Simulation summary

trigonal Mg3NbCo8 (P3m1, No. 156) by r²SCAN => average atomic basin volume of magnesium from Bader analysis 5.4 Å^3, average atomic basin volume of niobium from Bader analysis 15.8 Å^3, average atomic basin volume of cobalt from Bader analysis 15.5 Å^3
orthorhombic Ba5RhBi2 (Pbam, No. 55) by r2SCAN+rVV10 => bulk modulus B0 28 GPa
monoclinic BiAuF8 (P21/m, No. 11) by r2SCAN+rVV10 => electron DOS effective mass 4.7 m_0, Nc at 300 K 2.6e+20 per cm³, CB1–CB2 separation 0.02 eV, effective mass of holes 4.1 m_0, valence-band density-of-states effective mass 8.8 m_0, Nv at 300 K 6.6e+20 per cm³
rhombohedral BaRhIrZn (R3m, No. 160) by r²SCAN => average Ba Bader charge 1.29 e, average Rh Bader charge -0.54 e, average Ir Bader charge -0.91 e, average Zn Bader charge 0.15 e
monoclinic Mg3Zn4Al2 (C2/m, No. 12) by r²SCAN => hyperbolic bandwidth 0.00 eV, average interband ε₂ between 800 and 2500 nm 47
rhombohedral Sc4MgCuGa2 (R-3m, No. 166) by r²SCAN => atomic volume 19.0 A^3/atom
tetragonal BaTiNiAs2 (I-4m2, No. 119) by r²SCAN => band gap pressure coefficient -12.2 meV/GPa, calculated volumetric deformation potential of the energy gap 0.83 eV, calculated slope of the minimum direct gap vs. ln(V/V0) 1.42 eV, bulk modulus (K) 68.0 GPa
Ti3Pt2Si3 (Cmcm) by r²SCAN => average interband ε₂ between 800 and 2500 nm 33